Simulation summary

alpha-Al2O3 (R-3c, No. 167), C_{O}–Ca_{Al} complex, charge -1, spin 1, about C1 symmetry, nucleus: Al with 5 O at 1.86 to 2.01 Å and 1 C at 1.94 Å, 1.94 Å from the atom with the most spin | DD-PBE0 on HSE06 geometries (remark: the isotropic part lacks core polarization) | isotropic ²⁷Al hyperfine coupling a 28.2 MHz | axial ²⁷Al hyperfine coupling b (A∥ = a + 2b) 5.29 MHz
wurtzite AlN, Ti_{Al}–Zn_{Al} complex, charge -1, spin 1/2, about Cs symmetry, nucleus: Al with 4 N at 1.86 to 1.89 Å, 3.01 Å from the atom with the most spin, mean of 2 alike | r²SCAN on HSE06 geometries (remark: the isotropic part lacks core polarization) | isotropic ²⁷Al hyperfine coupling a 15.3 MHz | axial ²⁷Al hyperfine coupling b (A∥ = a + 2b) 0.70 MHz